{"formula": "H-Si(111) surface with each top Si atom singly terminated", "case": "etch step (*Si)3Si• + BCl3(g) → (*Si)3SiCl + BCl2(g) (the dangling bond taking Cl from BCl3), 1.15 nm² surface cell", "xc": "r2SCAN+rVV10", "remark": "its k-points omit Γ, so the gap may be too wide", "bottom of the slab's unoccupied states relative to vacuum at the end of the step, with any evolved gas removed [eV]": -3.83}
{"formula": "OH-covered a-InGaZnO₄ with 6.9 OH sites per nm²", "case": "reaction O-H* + SnMe4 → O-SnMe3* + CH4 (first ligand exchange), 1.16 nm² supercell", "xc": "HSE06-D3(BJ)//r2SCAN+rVV10", "remark": "one patch of a glass that a learned potential made", "position of the reacted slab's lowest empty electronic state relative to E_vac after release of any product gas [eV]": -3.32}